formula & symmetry & case & theory & result \\
\hline
AuSn2 & Pbca & (001) surface, 17.7 Å film & PBEsol & surface energy per unit area 0.65 J/m2 \\
PtNi$_{3}$GeSi$_{3}$ & Pm & - & PET-OMat-S (machine-learned potential) & formation energy -0.47 eV atom⁻¹ \\
LaPt$_{2}$Si (lanthanum platinum silicide) & R$\bar{3}$m & neutral vacancy on the La sublattice, cell size N$_{atoms}$ = 32 & PBEsol & average outward movement of the atoms coordinating the defect site -0.003 angstrom; displacement d$_{max}$ of the most displaced host atom 0.150 angstrom \\
rutile vanadium dioxide(001) & - & 5.4-Å-thick slab & LDA & mean NN distance 1.779 angstrom; film thickness measured between the outermost atomic centers 4.267 angstrom; minimum interatomic distance 1.741 angstrom \\